Computed values

crystal; space group; system; theory; remark; result
Cd2 S3 Te1 Zn2; P3m1, trigonal; Bi on the Te site (BiTe) (next to 1 Cd and 3 Zn), 1 out of 6; r2SCAN meta-GGA; -; calculated electronic gap between occupied and empty levels 0.000 eV
C4 Hg1 N4 Se4 Zn1; I4̄, tetragonal; B on the C site (BC), 1 out of 8; DD-r2SCANH; -; "calculated electronic gap between occupied and empty levels 2.358 eV; net spin magnetisation per cell 1 Bohr magnetons; maximum spin magnetic moment on a single atom 0.353 Bohr magnetons"
ZnTiN2; I-42d; neutral Ti vacancy, 40-atom cell; DD-RSH-CAM; -; "calculated electronic gap between occupied and empty levels 1.837 eV; net spin magnetisation per cell 4 Bohr magnetons; maximum spin magnetic moment on a single atom 0.695 Bohr magnetons"
Hg6 S1 Se2 Te3; P1, triclinic; Sb on the Te site (SbTe) (site 1 of 3), 1 out of 9; HSE06 hybrid DFT; -; calculated electronic gap between occupied and empty levels 0.000 eV
Cd1 Sb2; I4₁22, tetragonal; neutral native Cd interstitial (Cdᵢ), supercell of 24 atoms; r2SCAN+D3(BJ); -; calculated electronic gap between occupied and empty levels 0.000 eV
B2 Cu2 O6 Sr1; I4/mcm, tetragonal; neutral native O interstitial (Oᵢ), supercell of 44 atoms; r2SCAN+D3(BJ)-ATM; "not the ground state; doubtful: the moment doesn't fit the electron count, so bands are partly filled on this k-mesh"; calculated electronic gap between occupied and empty levels 0.000 eV
Al2 B2 Ca1 O7; R32, rhombohedral; Sn on the Al site (SnAl), 1 out of 8; HSE06 hybrid DFT; -; "calculated electronic gap between occupied and empty levels 1.986 eV; net spin magnetisation per cell 1 Bohr magnetons; maximum spin magnetic moment on a single atom 0.210 Bohr magnetons"
Cl5 Rb1 Sn2; Fmmm, orthorhombic; Sb on the Sn site (SbSn), 1 out of 8; r2SCANh; -; "calculated electronic gap between occupied and empty levels 1.829 eV; net spin magnetisation per cell 1 Bohr magnetons; maximum spin magnetic moment on a single atom 0.609 Bohr magnetons"
Ge11 Si1; Pm, monoclinic; neutral Si monovacancy (VSi), supercell of 48 atoms; DFT-LDA; -; calculated electronic gap between occupied and empty levels 0.000 eV
In4 P3 Sb1; P1, triclinic; Sn on the In site (SnIn) (site 1 of 8), 1 out of 16; HSE06 hybrid DFT; -; calculated electronic gap between occupied and empty levels 0.000 eV
cinnabar-type mercury telluride; -; Co on the Hg site (CoHg), 1 out of 12; DFT-LDA; -; calculated electronic gap between occupied and empty levels 0.147 eV
stannite Cu₂HgSiTe₄; -; W on the Hg site (WHg), 1 out of 4; HSE06 hybrid DFT; doubtful: the moment doesn't fit the electron count, so bands are partly filled on this k-mesh; "calculated electronic gap between occupied and empty levels 0.000 eV; net spin magnetisation per cell 2.25 Bohr magnetons; maximum spin magnetic moment on a single atom 1.634 Bohr magnetons"
cubic scandium oxide; Ia3̄, cubic; Ca on the Sc site (CaSc) (site 1 of 2), 1 out of 16; HSE06 hybrid DFT; -; calculated electronic gap between occupied and empty levels 0.000 eV
Ga3NPAs; P3m1; neutral Ga vacancy (site 4 of 6), 36-atom cell; DFT (PBEsol); -; calculated electronic gap between occupied and empty levels 0.000 eV
rock-salt lead polonide; -; -; DFT-LDA; -; calculated electronic gap between occupied and empty levels 0.182 eV
Li1 Mn1 Sb1; P4/nmm, tetragonal; neutral Sb monovacancy (VSb), supercell of 24 atoms; HLE16; doubtful: the moment doesn't fit the electron count, so bands are partly filled on this k-mesh; calculated electronic gap between occupied and empty levels 0.000 eV
SrMgS2O8; R-3; F substituting for O (3-fold site), 1 in 24; DSH; -; "calculated electronic gap between occupied and empty levels 5.651 eV; net spin magnetisation per cell 1 Bohr magnetons; maximum spin magnetic moment on a single atom 0.167 Bohr magnetons"
As7 Ga4 In3; R3, rhombohedral; -; DFT (PBEsol); -; calculated electronic gap between occupied and empty levels 0.000 eV
sulphotsumoite (Bi₃Te₂S); -; Br on the S site (BrS), 1 out of 6; HSE06 hybrid DFT; -; calculated electronic gap between occupied and empty levels 0.000 eV
germanium telluride (GeTe); P4/m, tetragonal; Au on the Ge site (AuGe) (5-fold site), 1 out of 16; HSE06 hybrid DFT; -; calculated electronic gap between occupied and empty levels 0.000 eV
scheelite-type strontium molybdate; I4₁/a, tetragonal; Mg on the Mo site (MgMo), 1 out of 4; CAM-B3LYP; -; "calculated electronic gap between occupied and empty levels 6.248 eV; net spin magnetisation per cell 4 Bohr magnetons; maximum spin magnetic moment on a single atom 0.738 Bohr magnetons"
Pb8S5SeTe2; P2/m; neutral S vacancy (site 3 of 3), 32-atom cell; HSE06 hybrid DFT; -; calculated electronic gap between occupied and empty levels 0.183 eV
Hg1 Sb4 Sn2 Zn1; I4̄, tetragonal; In on the Sn site (InSn) (site 2 of 2), 1 out of 8; r2SCAN meta-GGA; -; calculated electronic gap between occupied and empty levels 0.000 eV
P2 Sr1 Zn2; I4/mmm, tetragonal; Ag on the Zn site (AgZn), 1 out of 10; DFT (PBEsol); -; calculated electronic gap between occupied and empty levels 0.000 eV
Cd2 Mg1 S1 Se2; Cmc2₁, orthorhombic; Bi on the Se site (BiSe), 1 out of 12; r2SCAN meta-GGA; -; calculated electronic gap between occupied and empty levels 0.266 eV
B2 F8 V1; C2/m, monoclinic; -; HSE06+D3(BJ); -; "calculated electronic gap between occupied and empty levels 5.138 eV; maximum spin magnetic moment on a single atom 2.736 Bohr magnetons"
As1 Nb6 P7 Ta2; Amm2, orthorhombic; -; HSE06 hybrid DFT; -; calculated electronic gap between occupied and empty levels 0.000 eV
In2Ge2O7; Fd-3m; Re substituting for In, 1 in 8; DFT (PBEsol); -; calculated electronic gap between occupied and empty levels 0.000 eV
alpha-lead dioxide; -; Sc on the Pb site (ScPb), 1 out of 8; DFT-LDA; -; calculated electronic gap between occupied and empty levels 0.000 eV
Mn1 Sn4 Te5; I4, tetragonal; neutral Te monovacancy (VTe) (next to 2 Mn and 4 Sn), supercell of 30 atoms; DFT-LDA; "not the ground state; doubtful: the moment doesn't fit the electron count, so bands are partly filled on this k-mesh"; calculated electronic gap between occupied and empty levels 0.000 eV
S3 Te1 Zn4; R3m, rhombohedral; neutral S monovacancy (VS) (site 5 of 6), supercell of 48 atoms; r2SCAN+SOC; -; calculated electronic gap between occupied and empty levels 0.177 eV
Mg1 N2 Zr1; Pnma, orthorhombic; Cu on the Mg site (CuMg), 1 out of 8; HSEsol; -; "calculated electronic gap between occupied and empty levels 1.836 eV; net spin magnetisation per cell 1 Bohr magnetons; maximum spin magnetic moment on a single atom 0.574 Bohr magnetons"